Computed values

*SiH3SiH2SiH2 → *SiH2SiH2 + *SiH3 on the Si-terminated (110) facet of Mo5Si3 | r²SCAN+rVV10//rev-vdW-DF2 (remark: not checked against measurements; a bond is so stretched that an adsorbate may be little more than its pieces) | reaction energy E_rxn, non-interacting separate adsorbates: -1.02 eV
bare Mo(110) surface, C atom (bonded to 3 F and C; C-F 1.33 to 1.38 Å, C-C 1.50 Å) of intact adsorbed hexafluoroacetylacetone (enol), coverage 0.89 × 10¹⁴ cm⁻² | r²SCAN+rVV10 | height relative to the topmost heavy atom of the surface before adsorption: 3.1 Å
gas-phase ion-pair formation e⁻ + GaMe2(NH3) → GaMe2⁻ + NH3⁺ + e⁻ | CCSD(T)//ωB97X-D3(BJ) (remark: not checked against measurements) | 0 K thermochemical limit for the reaction: 9.67 eV
gas-phase reaction CH3NHCH2CH2N(CH3)CH3 → CH3N(CH2)CH3 + CH3NHCH2 | ωB97M-V//PBE0-D3(BJ) (remark: not checked against measurements) | ΔH_rxn at 298 K: 295.3 kJ mol⁻¹